Calculations on TiNiGe (P6̄m2, #187) with HSE06 yield an energy of formation of -0.6 eV per atom.

With r2SCAN-L, we obtain for TiWCu₂Ge₄ (P4mm, #99) (remark: doubtful: it includes the strain energy of another functional's geometry) an energy of formation of 0.0 eV per atom.

With PET-MAD-S 1.6 (machine-learned potential), we obtain for HfVWSi₆ (Fmm2, #42) an energy of formation of -0.3 eV per atom.

Calculations on Sn₂MoSiO₆ (R3, #146) with LAK (remark: doubtful: it includes the strain energy of another functional's geometry) yield an energy of formation of -2.0 eV per atom.

With r2SCAN, we obtain for Sc₂GaC (R3m, #160) an energy of formation of -0.6 eV per atom.

Calculations on Pb4Se2STe (Cm) with HSE06 yield an energy of formation of -0.5 eV per atom.

With PET-OMAD-S (machine-learned potential), we obtain for Ga₂PBi (I4̄2d, #122) an energy of formation of -0.1 eV per atom.

Calculations on TiNb₅N₆ (P6̄2m, #189) with PET-OMat-S (machine-learned potential) yield an energy of formation of -1.2 eV per atom.

Calculations on Cs₂HgBr (Cmcm, #63) with LDA (remark: doubtful: it includes the strain energy of another functional's geometry) yield an energy of formation of -1.1 eV per atom.

With HSE06, we obtain for La₂NiCu (Amm2, #38) an energy of formation of -0.2 eV per atom.

With BEEF-vdW, we obtain for Sc₃Co₆CdIn₂ (C2/m, #12) an energy of formation of -0.1 eV per atom.

Calculations on YSc₂GaO (P4/mmm, #123) with SevenNet-l3i5 (machine-learned potential) yield an energy of formation of -1.6 eV per atom.